First-principles data

Formula	Space group	Case	Theory	Cubic anharmonic force as a percentage of the harmonic force at classical thermal displacements	Percent of heat-carrying phonon scattering due to four-phonon processes	Coherence contribution to lattice thermal conductivity in percent
YSiTe3	P-31m	at 600 K	r2SCAN+rVV10	26	14	6
AgCuCr4Se8	F-43m	at 300 K	DFT-r2SCAN	20	7	3
β-CaAlF5	-	at 300 K	DFT-r2SCAN	16	21	27
LaY2ScSe6	R3	at 300 K	r2SCAN+rVV10	20	9	12
Sr2ZnSi2O7	P-421m	at 600 K	DFT-r2SCAN	20	19	37
full-Heusler Fe2TaAl	Fm-3m	at 300 K	DFT-r2SCAN	9	1	0.00
InTe	R-3m	at 600 K	r2SCAN+rVV10	28	27	2
CuCo3Sn2S8	Imm2	at 600 K	DFT-r2SCAN	24	8	8
CdSbP	C2	at 300 K	r2SCAN+rVV10	19	10	2
BaSrCa2Sb2O	I4mm	at 300 K	r2SCAN+rVV10	16	8	3
ZnCoSi2O6	C2/c	at 600 K	r2SCAN+U	19	14	24
MgNiF6	R-3	at 300 K	r2SCAN+U	16	10	3
SrTi(PO4)2	C2/c	at 600 K	DFT-r2SCAN	19	19	38
Hg2BeTe3	Cmc21	at 300 K	r2SCAN+rVV10	23	28	12
SmMg2H7	P41212	at 300 K	DFT-r2SCAN	19	14	31
Cu2PO4	P-1	at 300 K	DFT-r2SCAN	15	24	32